DFT results

According to PBEsol on HSE06 geometries, N on O's site next to Na on Mg's site in MgO (space group Fm-3m) (charge 0, spin 1, about C2v symmetry, nucleus: Mg with 5 O at 2.02 to 2.12 Å and 1 N at 2.22 Å, 2.22 Å from the atom with the most spin, mean of 4 alike) has a ²⁵Mg nuclear quadrupole coupling constant of 0.20 MHz and a local spin population from Voronoi analysis of 0.006 electrons.